HSE run on AgInSnSe4 (silver indium tin selenide) in I-4 finished: ion-clamped dielectric constant = 7.19, optical index n = 2.68, birefringence δ = 0.028, below-gap reflectance = 0.209, electronic polarisability = 31.3 Å³ per formula unit
HSE06+SOC run on BaP10 (barium phosphide) in Cmc21 finished: thermoelectric power of the undoped crystal at 900 K = -104 μV K⁻¹
r²SCAN run on YSc3O6 (yttrium scandium oxide) in Ia-3 finished: root-mean-square displacement of Y along one axis at 0 K = 0.035 angstrom, root-mean-square displacement of Sc along one axis at 0 K = 0.040 angstrom, root-mean-square displacement of O along one axis at 0 K = 0.054 angstrom
r²SCAN run on Mg2ZnBN3 in P63/mmc, 600 K finished: phonon frequency at 50% of cumulative κ_lat (grain size 100 nm) = 166 cm^-1, phonon frequency at 90% of cumulative κ_lat (grain size 100 nm) = 299 cm^-1